Calculated properties

CaMgGeSe3 in P-6 by PET-OMat-S (machine-learned potential) => V/N 26.3 Å3/atom
Hf8Al4CN3 in P-3m1, +1.5% biaxial strain in the (0001) plane by SevenNet-l3i5 (machine-learned potential) => V/N 16.6 Å3/atom
Cu2CdSnO4 in C2/m, +2% biaxial strain in the (001) plane by PBEsol+U => V/N 14.1 Å3/atom
BaCa2PAs in P4mm, +1.6% biaxial strain in the (100) plane by DFT-PBE => V/N 37.6 Å3/atom
VTa2NbO8 in Cmm2, -1% biaxial strain in the (001) plane by DFT-PBEsol => V/N 11.3 Å3/atom
SnGe3Si2N8 in Imm2, -2% biaxial strain in the (001) plane by DFT-PBEsol => V/N 9.7 Å3/atom
Pb2SSe in P21/m, +2.4% uniaxial strain along [001] by MACE-MPA-0 (machine-learned potential) => V/N 28.9 Å3/atom
GaAl7P8 in Pm, -1% uniaxial strain along [010] by GFN1-xTB (tight binding) => V/N 21.5 Å3/atom